DFT results

Sn3GaTi12 (#47); r²SCAN; volume 17.7 Å³/atom
Al2AuCu5 (#55); r²SCAN; volume 12.9 Å³/atom
Pd9Nb2Mg (#123); r²SCAN; volume 15.2 Å³/atom
Ir2YLa2 (#127); r²SCAN; volume 25.2 Å³/atom